PBEsol predicts that Cd3NbAu4 in #123 has a wavenumber of the lowest-lying optical phonon at the Brillouin zone centre (negative if imaginary) of 33.26 cm-1.